Computed values

With r²SCAN, we obtain for monoclinic HfO6Sn2 (P2) a formation energy of -2.43 eV atom⁻¹. With r²SCAN, we obtain for orthorhombic AuBF4 (Ccc2) a formation energy of -2.20 eV atom⁻¹. With r²SCAN, we obtain for orthorhombic FeSi2Y (Cmcm) (ISPIN = 1) a formation energy of -0.58 eV atom⁻¹. Calculations on mullite-type Al2Bi2Fe2O9 with r²SCAN yield a formation energy of -2.08 eV atom⁻¹. Calculations on hexagonal HfZr2 (P6/mmm) with r²SCAN yield a formation energy of -0.03 eV atom⁻¹. Calculations on orthorhombic BaCuLaSe3 (Cmcm) with GGA-PBE yield a formation energy of -1.63 eV atom⁻¹. Calculations on tetragonal FeLiO2 (P4_12_12) with r²SCAN yield a formation energy of -1.92 eV atom⁻¹. Experiment gives FeLiO2 (cubic, Fm-3m) a formation enthalpy of -769 kJ/mol, or -1.993 eV/atom (298 K). With r2SCAN+rVV10, we obtain for monoclinic Ca2Mn3O8 (C2/m) a formation energy of -2.58 eV atom⁻¹. Calculations on hexagonal BPb3Zr5 (P6_3/mcm) with r²SCAN yield a formation energy of -0.55 eV atom⁻¹. With GGA-PBE, we obtain for Tl2MnGeTe4 (I-42m) a formation energy of -0.19 eV atom⁻¹. With r2SCAN+rVV10, we obtain for monoclinic CsCu3S4Ti (P2) a formation energy of -0.99 eV atom⁻¹. With r²SCAN, we obtain for K2Fe2PdO5 (Imma) a formation energy of -1.51 eV atom⁻¹. Calculations on elpasolite K2NaScF6 (Fm-3m) with HSE yield a formation energy of -3.45 eV atom⁻¹. Calculations on tetragonal BeRe2Si3 (P4mm) with r²SCAN yield a formation energy of -0.42 eV atom⁻¹. With r²SCAN, we obtain for tetragonal MgNiSi (P4/nmm) a formation energy of -0.39 eV atom⁻¹. Calculations on trigonal Ga2Ru3W (P-3m1) with r²SCAN yield a formation energy of -0.31 eV atom⁻¹. Calculations on trigonal BeF4Li2 (P-3m1) with r²SCAN yield a formation energy of -3.31 eV atom⁻¹. In the lab, BeF4Li2 (R-3) shows a formation enthalpy of -2274 kJ/mol (298 K). With r2SCAN+U, we obtain for monoclinic CoNbO4 (C2/m) a formation energy of -2.21 eV atom⁻¹. Calculations on triclinic CsFe2KS4 (P-1) with r²SCAN yield a formation energy of -1.07 eV atom⁻¹. With r2SCAN+rVV10, we obtain for KAu3Te2 (P-3m1) a formation energy of -0.32 eV atom⁻¹. Calculations on Ga2Si4O11 (P-1) with r2SCAN+rVV10 yield a formation energy of -2.70 eV atom⁻¹. With HSEsol, we obtain for K2AsBr5 (I4mm) a formation energy of -1.17 eV atom⁻¹. With r2SCANh, we obtain for monoclinic Bi2BrO5Ta (C2/m) a formation energy of -1.83 eV atom⁻¹. Calculations on BaThO3 (Imma) with r²SCAN yield a formation energy of -3.62 eV atom⁻¹.